First-principles data

Within PET-OMat-S (machine-learned potential), HfIrGa5 [P4/mmm] is found to have a modulus of rigidity (Hill average) of 44.71 GPa, a Young's modulus (Voigt–Reuss–Hill average) of 118.6 GPa, an elastic constant C11 of 181.1 GPa, an elastic constant C12 of 61.13 GPa, an elastic constant C13 of 88.76 GPa and an elastic constant C33 of 187.4 GPa.
ScBa2TaO6 [No. 38] was studied in DFT-PBEsol, where its modulus of rigidity (Hill average) equals 85.09 GPa, its Young's modulus (Voigt–Reuss–Hill average) equals 213.1 GPa, its Voigt-Reuss-Hill Poisson ratio ν_VRH equals 0.252, its speed of sound (longitudinal, polycrystalline) equals 5.986 km s⁻¹, its S-wave velocity of the polycrystalline material equals 3.446 km s⁻¹ and its elastic-constant Debye temperature T_D equals 474.7 K.
Sn2GeSe3 [No. 156] was studied in DFT-PBEsol (remark: doubtful), where its modulus of rigidity (Hill average) equals 12.10 GPa, its Young's modulus (Voigt–Reuss–Hill average) equals 33.55 GPa, its elastic constant C44 equals 8.42 GPa, its Voigt-Reuss-Hill Poisson ratio ν_VRH equals 0.387, its speed of sound (longitudinal, polycrystalline) equals 3.270 km s⁻¹ and its S-wave velocity of the polycrystalline material equals 1.405 km s⁻¹.
CaMgLaGa [No. 216] was studied in PET-OMat-S (machine-learned potential), where its modulus of rigidity (Hill average) equals 20.51 GPa, its Young's modulus (Voigt–Reuss–Hill average) equals 51.63 GPa, its elastic constant C11 equals 50.29 GPa, its elastic constant C12 equals 28.31 GPa, its elastic constant C44 equals 31.12 GPa and its Voigt-Reuss-Hill Poisson ratio ν_VRH equals 0.259.
RbLiMgTe2 [No. 119] was studied in PET-OMAD-S (machine-learned potential), where its modulus of rigidity (Hill average) equals 10.37 GPa, its Young's modulus (Voigt–Reuss–Hill average) equals 26.36 GPa, its elastic constant C11 equals 42.92 GPa, its elastic constant C12 equals 8.26 GPa, its elastic constant C13 equals 10.33 GPa and its elastic constant C33 equals 30.36 GPa.
Within DFT-PBEsol, Hg3In3AsP2Se3 [No. 8] is found to have a modulus of rigidity (Hill average) of 21.45 GPa, a Young's modulus (Voigt–Reuss–Hill average) of 57.16 GPa, a highest phonon frequency at q = 0 for the cell used in the calculation of 322.5 cm⁻¹, an energy relative to the composition-weighted average of HgInAsSe and HgInPSe in their R3m forms of 0.148 meV/atom, a Voigt-Reuss-Hill Poisson ratio ν_VRH of 0.332 and a speed of sound (longitudinal, polycrystalline) of 3.579 km s⁻¹.
SrGaP [No. 156] was studied in DFT-PBEsol, where its modulus of rigidity (Hill average) equals 29.65 GPa, its Young's modulus (Voigt–Reuss–Hill average) equals 74.09 GPa, its elastic constant C11 equals 96.71 GPa, its elastic constant C12 equals 28.00 GPa, its elastic constant C13 equals 34.59 GPa and its elastic constant C33 equals 62.56 GPa.
Ba5SeS3Te [Cm] was studied in PET-MAD-S 1.6 (machine-learned potential), where its modulus of rigidity (Hill average) equals 24.37 GPa, its Young's modulus (Voigt–Reuss–Hill average) equals 60.79 GPa, its Voigt-Reuss-Hill Poisson ratio ν_VRH equals 0.247, its speed of sound (longitudinal, polycrystalline) equals 3.974 km s⁻¹, its S-wave velocity of the polycrystalline material equals 2.303 km s⁻¹ and its elastic-constant Debye temperature T_D equals 231.0 K.
Ba2Al3Sn [No. 25] was studied in PET-OMat-S (machine-learned potential), where its modulus of rigidity (Hill average) equals 27.57 GPa, its Young's modulus (Voigt–Reuss–Hill average) equals 65.89 GPa, its Voigt-Reuss-Hill Poisson ratio ν_VRH equals 0.195, its speed of sound (longitudinal, polycrystalline) equals 4.232 km s⁻¹, its S-wave velocity of the polycrystalline material equals 2.605 km s⁻¹ and its elastic-constant Debye temperature T_D equals 268.7 K.
Within PET-OMAD-S (machine-learned potential), Na2Sb2STe2Se [P1] is found to have a modulus of rigidity (Hill average) of 11.39 GPa, a Young's modulus (Voigt–Reuss–Hill average) of 28.97 GPa, a Voigt-Reuss-Hill Poisson ratio ν_VRH of 0.272, a speed of sound (longitudinal, polycrystalline) of 2.778 km s⁻¹, a S-wave velocity of the polycrystalline material of 1.554 km s⁻¹ and an elastic-constant Debye temperature T_D of 167.9 K.
RhIn2 [No. 225] was studied in PET-MAD-S 1.6 (machine-learned potential), where its modulus of rigidity (Hill average) equals 23.57 GPa, its Young's modulus (Voigt–Reuss–Hill average) equals 65.65 GPa, its Voigt-Reuss-Hill Poisson ratio ν_VRH equals 0.393, its speed of sound (longitudinal, polycrystalline) equals 3.915 km s⁻¹, its S-wave velocity of the polycrystalline material equals 1.644 km s⁻¹ and its elastic-constant Debye temperature T_D equals 200.3 K.
LiAgMgSiSe3Te [No. 1] was studied in MACE-MPA-0 (machine-learned potential), where its modulus of rigidity (Hill average) equals 12.83 GPa, its Young's modulus (Voigt–Reuss–Hill average) equals 34.27 GPa, its Voigt-Reuss-Hill Poisson ratio ν_VRH equals 0.336, its speed of sound (longitudinal, polycrystalline) equals 3.529 km s⁻¹, its S-wave velocity of the polycrystalline material equals 1.754 km s⁻¹ and its elastic-constant Debye temperature T_D equals 196.6 K.
Within PET-OMat-S (machine-learned potential), Nb2WTaC4 [No. 8] is found to have a modulus of rigidity (Hill average) of 144.8 GPa, a Young's modulus (Voigt–Reuss–Hill average) of 373.6 GPa, a Voigt-Reuss-Hill Poisson ratio ν_VRH of 0.290, a speed of sound (longitudinal, polycrystalline) of 6.698 km s⁻¹, a S-wave velocity of the polycrystalline material of 3.645 km s⁻¹ and an elastic-constant Debye temperature T_D of 537.9 K.
Ag2CdGeS3Se [Cm] was studied in DFT-PBEsol, where its modulus of rigidity (Hill average) equals 16.89 GPa, its Young's modulus (Voigt–Reuss–Hill average) equals 46.42 GPa, its Voigt-Reuss-Hill Poisson ratio ν_VRH equals 0.374, its speed of sound (longitudinal, polycrystalline) equals 4.024 km s⁻¹ and its S-wave velocity of the polycrystalline material equals 1.804 km s⁻¹.
Within PET-MAD-S 1.6 (machine-learned potential), Zr2Ti3VC6 [No. 123] is found to have a modulus of rigidity (Hill average) of 164.6 GPa, a Young's modulus (Voigt–Reuss–Hill average) of 397.5 GPa, an elastic constant C11 of 447.1 GPa, an elastic constant C12 of 146.5 GPa, an elastic constant C13 of 89.41 GPa and an elastic constant C33 of 492.5 GPa.
SrAlSn3 [No. 107] was studied in PET-OMAD-S (machine-learned potential) (remark: doubtful: this method may have relaxed the cell to another structure than the given one), where its modulus of rigidity (Hill average) equals 11.31 GPa and its Young's modulus (Voigt–Reuss–Hill average) equals 31.32 GPa.
TaNi2Ag [No. 123] was studied in MACE-MPA-0 (machine-learned potential), where its modulus of rigidity (Hill average) equals 45.78 GPa, its Young's modulus (Voigt–Reuss–Hill average) equals 122.3 GPa, its elastic constant C11 equals 167.5 GPa, its elastic constant C12 equals 121.5 GPa, its elastic constant C13 equals 103.6 GPa and its elastic constant C33 equals 140.2 GPa.
Within SevenNet-l3i5 (machine-learned potential), Ti2SnO6 [No. 162] is found to have a modulus of rigidity (Hill average) of 92.52 GPa, a Young's modulus (Voigt–Reuss–Hill average) of 238.9 GPa, an elastic constant C11 of 332.1 GPa, an elastic constant C12 of 145.9 GPa, an elastic constant C13 of 134.3 GPa and an elastic constant C33 of 245.7 GPa.
LaAu2ZnGe [No. 119] was studied in PET-OMat-S (machine-learned potential), where its modulus of rigidity (Hill average) equals 14.21 GPa, its Young's modulus (Voigt–Reuss–Hill average) equals 40.44 GPa, its elastic constant C11 equals 114.9 GPa, its elastic constant C12 equals 63.75 GPa, its elastic constant C13 equals 84.71 GPa and its elastic constant C33 equals 93.08 GPa.
Within PET-MAD-S 1.6 (machine-learned potential), SrAgF4 [No. 140] is found to have a modulus of rigidity (Hill average) of 24.94 GPa, a Young's modulus (Voigt–Reuss–Hill average) of 66.43 GPa, an elastic constant C11 of 92.96 GPa, an elastic constant C12 of 49.13 GPa, an elastic constant C13 of 50.60 GPa and an elastic constant C33 of 108.4 GPa.
Within Stillinger-Weber (force field), CdHg5Se3Te3 [No. 156] is found to have a modulus of rigidity (Hill average) of 17.09 GPa, a Young's modulus (Voigt–Reuss–Hill average) of 45.67 GPa, an elastic constant C11 of 70.65 GPa, an elastic constant C12 of 36.31 GPa, an elastic constant C13 of 32.58 GPa and an elastic constant C33 of 73.68 GPa.
ZrNb3C2N2 [Pmmm] was studied in PET-OMAD-S (machine-learned potential), where its modulus of rigidity (Hill average) equals 142.1 GPa, its Young's modulus (Voigt–Reuss–Hill average) equals 360.8 GPa, its Voigt-Reuss-Hill Poisson ratio ν_VRH equals 0.269, its speed of sound (longitudinal, polycrystalline) equals 7.553 km s⁻¹, its S-wave velocity of the polycrystalline material equals 4.244 km s⁻¹ and its elastic-constant Debye temperature T_D equals 630.3 K.
Within PET-MAD-S 1.6 (machine-learned potential), ordered YZrZn1.5Cd0.5 [No. 107] is found to have a modulus of rigidity (Hill average) of 22.50 GPa, a Young's modulus (Voigt–Reuss–Hill average) of 61.27 GPa, a highest phonon frequency at q = 0 for the cell used in the calculation of 182.7 cm⁻¹, an energy relative to the composition-weighted average of YZrZn2 and YZrCd2 in their P4/mmm forms of 17.58 meV/atom, a Voigt-Reuss-Hill Poisson ratio ν_VRH of 0.362 and a speed of sound (longitudinal, polycrystalline) of 3.991 km s⁻¹.
Within PET-OMat-S (machine-learned potential), Cu2ZnSiS3Te [No. 8] is found to have a modulus of rigidity (Hill average) of 30.85 GPa, a Young's modulus (Voigt–Reuss–Hill average) of 80.34 GPa, a Voigt-Reuss-Hill Poisson ratio ν_VRH of 0.302, a speed of sound (longitudinal, polycrystalline) of 4.890 km s⁻¹, a S-wave velocity of the polycrystalline material of 2.604 km s⁻¹ and an elastic-constant Debye temperature T_D of 317.7 K.
MgCdZnS3 [No. 160] was studied in PET-OMAD-S (machine-learned potential), where its modulus of rigidity (Hill average) equals 20.16 GPa, its Young's modulus (Voigt–Reuss–Hill average) equals 54.56 GPa, its elastic constant C11 equals 88.35 GPa, its elastic constant C12 equals 48.20 GPa, its elastic constant C13 equals 44.86 GPa and its elastic constant C33 equals 107.7 GPa.
Within PET-OMat-S+D3(BJ) (machine-learned potential), ordered ZnS0.4Se0.4Te0.2 [No. 160] is found to have a modulus of rigidity (Hill average) of 27.38 GPa, a Young's modulus (Voigt–Reuss–Hill average) of 71.63 GPa, an elastic constant C11 of 100.7 GPa, an elastic constant C12 of 46.62 GPa, an elastic constant C13 of 36.48 GPa and an elastic constant C33 of 119.7 GPa.
Within EAM (force field), NiPd3Ag [No. 15] is found to have a modulus of rigidity (Hill average) of 44.65 GPa, a Young's modulus (Voigt–Reuss–Hill average) of 123.0 GPa, a highest phonon frequency at q = 0 for the cell used in the calculation of 222.2 cm⁻¹, an energy relative to the composition-weighted average of Pd4Ag and Ni4Ag in their Immm forms of 18.05 meV/atom, a Voigt-Reuss-Hill Poisson ratio ν_VRH of 0.378 and a speed of sound (longitudinal, polycrystalline) of 4.532 km s⁻¹.
LaScCN2O2 [No. 156] was studied in DFT-PBEsol, where its modulus of rigidity (Hill average) equals 17.83 GPa, its Young's modulus (Voigt–Reuss–Hill average) equals 50.95 GPa, its elastic constant C11 equals 141.6 GPa, its elastic constant C12 equals 107.1 GPa and its elastic constant C13 equals 92.22 GPa.
Within DFT-PBEsol, CsSiH2 [No. 5] is found to have a modulus of rigidity (Hill average) of 2.36 GPa, a Young's modulus (Voigt–Reuss–Hill average) of 6.50 GPa, a highest phonon frequency at q = 0 for the cell used in the calculation of 1876 cm⁻¹, a Voigt-Reuss-Hill Poisson ratio ν_VRH of 0.377, a speed of sound (longitudinal, polycrystalline) of 2.143 km s⁻¹ and a S-wave velocity of the polycrystalline material of 0.951 km s⁻¹.
Within MACE-MPA-0+D3(BJ) (machine-learned potential), Na2Al2S3Se [C2] is found to have a modulus of rigidity (Hill average) of 10.63 GPa, a Young's modulus (Voigt–Reuss–Hill average) of 29.11 GPa, a Voigt-Reuss-Hill Poisson ratio ν_VRH of 0.369, a speed of sound (longitudinal, polycrystalline) of 4.497 km s⁻¹, a S-wave velocity of the polycrystalline material of 2.048 km s⁻¹ and an elastic-constant Debye temperature T_D of 243.3 K.
HfTiNi6 [P-6m2] was studied in DFT-PBEsol, where its modulus of rigidity (Hill average) equals 91.09 GPa, its Young's modulus (Voigt–Reuss–Hill average) equals 238.5 GPa, its elastic constant C11 equals 345.4 GPa, its elastic constant C12 equals 146.6 GPa, its elastic constant C13 equals 127.2 GPa and its elastic constant C33 equals 382.1 GPa.
LiAlSnS4 [I-4] was studied in SevenNet-l3i5 (machine-learned potential), where its modulus of rigidity (Hill average) equals 14.27 GPa, its Young's modulus (Voigt–Reuss–Hill average) equals 35.91 GPa, its elastic constant C11 equals 35.06 GPa, its elastic constant C12 equals 12.55 GPa, its elastic constant C13 equals 23.29 GPa and its elastic constant C33 equals 42.84 GPa.